DFT-LDA predicts that a sheet of ReMoO6 (remark: doubtful) has a vacuum work function of 6.32 eV.
RPBE gives an ultrathin sheet of VS₂ (+1.5% uniaxial strain in its plane, at right angles to a shortest lattice vector) a vacuum work function of 5.79 eV.
DFT (PBE) gives an ultrathin sheet of NbS₂ (on the lattice of VS2) a vacuum work function of 5.94 eV.
DFT (PBEsol) gives an ultrathin sheet of SnSSe (on the lattice of MoSSe) (remark: doubtful) a vacuum work function of 5.38 eV.
DFT (PBE) predicts that an ultrathin sheet of HfNbS₄ (-1.2% uniaxial strain along a shortest lattice vector) has a vacuum work function of 5.41 eV.
PBEsol+SOC predicts that an ultrathin sheet of ordered W₀.₅Mo₀.₅Te₂ has a vacuum work function of 4.44 eV.
DFT (PBE) gives an ultrathin sheet of MnTiO₂Br₂ (remark: doubtful) a vacuum work function of 6.00 eV.
TPSS gives an ultrathin sheet of HfTi₂Se₆ (+2.4% uniaxial strain in its plane, at right angles to a shortest lattice vector, other dimensions held) a vacuum work function of 5.25 eV.
r²SCAN+rVV10 predicts that an ultrathin sheet of Mn₂AsPSe₆ has a vacuum work function of 5.07 eV.
revPBE gives an ultrathin sheet of VNbS₄ a vacuum work function of 5.84 eV.
DFT (PBE) predicts that an ultrathin sheet of HfSTe (-1.2% biaxial strain in its plane) has a vacuum work function of 4.59 eV.
HSE06 hybrid DFT predicts that a sheet of ZrTiTe4 (+2.4% biaxial strain in its plane) has a vacuum work function of 4.83 eV.
WC gives a sheet of ZrTe5 a vacuum work function of 4.42 eV.
r2SCAN meta-GGA predicts that an ultrathin sheet of MoTe₂ (+6% biaxial strain in its plane) has a vacuum work function of 4.93 eV.
DFT (PBEsol) gives an ultrathin sheet of YVS₆ (+2.4% biaxial strain in its plane) (remark: doubtful) a vacuum work function of 5.92 eV.
DFT (PBEsol) gives an ultrathin sheet of FeBr₂ a vacuum work function of 5.12 eV.
DFT (PBE) gives an ultrathin sheet of VSnSe₄ (+1.6% biaxial strain in its plane) a vacuum work function of 5.52 eV.
DFT-LDA gives a sheet of HfVSe2Te2 (remark: doubtful) a vacuum work function of 5.11 eV.
DFT (PBE) predicts that a sheet of Ni2SeTe (+1.2% uniaxial strain along a shortest lattice vector) (remark: doubtful) has a vacuum work function of 4.91 eV.
DFT-LDA predicts that an ultrathin sheet of Ge₃S₂Se₄ (remark: doubtful) has a vacuum work function of 5.73 eV.
DFT (PBEsol) gives a sheet of AlPSe2Te2 (on the lattice of AlVSe2Te2) a vacuum work function of 5.06 eV.
DFT-LDA predicts that a sheet of ZrTe2 has a vacuum work function of 5.10 eV.
DFT (PBEsol) gives a sheet of CuO a vacuum work function of 5.31 eV.
DFT (PBE) gives an ultrathin sheet of VWSe₄ (on the lattice of MoWSe4) (remark: doubtful) a vacuum work function of 5.34 eV.